r²SCAN run on BaPd2P (space group I41/amd), neutral O interstitial, 32-atom cell, from the pure elements finished: E_form = -2.37 eV
HSE run on In2Ga2P3As (space group Amm2), neutral Ga vacancy (V_Ga) (next to 4 P), 32-site supercell, all Δμ = 0 relative to the elemental phases (remark: doubtful: it includes the strain energy of another functional's geometry) finished: E_form = 5.31 eV
r2SCAN+SOC run on Mg3WRh4 (space group I4/mmm), neutral Rh vacancy (V_Rh), 32-site supercell, all Δμ = 0 relative to the elemental phases (remark: doubtful: it includes the strain energy of another functional's geometry) finished: E_form = 2.28 eV
optB86b-vdW run on SnGe3Si12 (space group Cm), neutral Si interstitial (Si_i), 48-site supercell, all Δμ = 0 relative to the elemental phases (remark: doubtful: it includes the strain energy of another functional's geometry) finished: E_form = 2.54 eV
PET-MAD-S 1.6 (machine-learned potential) run on Sr6AgIn (space group C2/m), neutral Ag vacancy (V_Ag), 32-site supercell, all Δμ = 0 relative to the elemental phases finished: E_form = 0.58 eV
vdW-DF3-opt2 run on GaAl2P2As (space group Cm), neutral As vacancy (V_As), 36-site supercell, all Δμ = 0 relative to the elemental phases (remark: doubtful: it includes the strain energy of another functional's geometry) finished: E_form = 3.58 eV
GGA-PBEsol run on Ca3Ag4Al7 (space group P-1), neutral O interstitial, 28-atom cell, from the pure elements finished: E_form = -3.70 eV
SCAN+rVV10 run on TaNbCN (space group P3m1), neutral Ta vacancy (V_Ta) (next to 3 C and 3 N), 48-site supercell, all Δμ = 0 relative to the elemental phases (remark: doubtful: it includes the strain energy of another functional's geometry) finished: E_form = 3.45 eV
WC run on LaHfCo10 (space group Pmmm), neutral La interstitial (La_i), 24-site supercell, all Δμ = 0 relative to the elemental phases (remark: doubtful: it includes the strain energy of another functional's geometry) finished: E_form = 3.50 eV
MACE-MPA-0 (machine-learned potential) run on CaRuO4 (space group I41), neutral Ca vacancy (V_Ca), 24-site supercell, all Δμ = 0 relative to the elemental phases finished: E_form = 6.47 eV
r2SCAN+SOC run on Ti5NbAl2C4 (space group P3m1), neutral C vacancy (site 4 of 4), 48-atom cell, from the pure elements (remark: doubtful: it includes the strain energy of another functional's geometry) finished: E_form = 2.65 eV
rev-vdW-DF2 run on W3MoS3Se5 (space group P3m1), neutral S vacancy (V_S) (site 2 of 3), 36-site supercell, all Δμ = 0 relative to the elemental phases finished: E_form = 3.68 eV